Computed values

Formula & Space group & Case & Functional & Result & experiment \\
\hline
S2SnTe2Zr & P3m1 & -1.5% uniaxial strain along [11-20] & r2SCAN+D3(BJ) & lowest optical-branch frequency at the BZ center (negative for an imaginary mode) 20.35 cm^-1 & - \\
O4PbPt & Cmmm & - & mBEEF & volume per atom 12.5 Å³/atom & - \\
CuHfIr & Cmcm & - & r2SCAN & largest Ir–ligand distance in the first coordination shell 3.108 Å & - \\
La2O3Y & P-3m1 & +2.4% biaxial strain in the (0001) plane, other dimensions held & LDA & DOS near EF (about ±0.2 eV) 0.446 states/eV per atom; energy relative to the unstrained structure 16.62 meV per atom; mean biaxial stress (tension positive) 7.349 GPa & - \\
RhTa5 & C2/m & - & r2SCAN & cell length a 10.27 Å; unit-cell edge length b 3.299 Å; c 6.436 Å; calculated density 16.22 g/cm^3; ⟨dNN⟩ 2.797 Å; cell angle beta (conventional cell) 108.9 deg & - \\
CoFe2Hf3Pt6 & C2/m & - & r2SCAN & calculated density 16.94 g/cm^3; ⟨dNN⟩ 2.769 Å; cell length a 9.663 Å; unit-cell edge length b 5.576 Å; c 6.829 Å; cell angle beta (conventional cell) 90.12 deg & - \\
Al3Ga2PSb4 & R3m & - & SevenNet-0 (machine-learned potential) & volume per atom 28.0 Å³/atom & - \\
alpha-AgGaO2 & R-3m & at 10 GPa & HSE06 & computed band gap 2.22 eV & AgGaO2 (α, delafossite, R-3m) at ambient pressure: band gap = 2.38 eV \\